tetragonal PtTi₂ (I4/mmm, tetragonal) | EAM (force field) | Voigt–Reuss–Hill shear modulus 29.10 GPa | polycrystalline Young's modulus (Hill) 81.91 GPa | c11 154.7 GPa | c12 139.3 GPa | c13 148.9 GPa | c33 158.0 GPa
MgAu2Sn (Fm-3m) | vdW-DF-cx | cell volume per atom 19 Å³/atom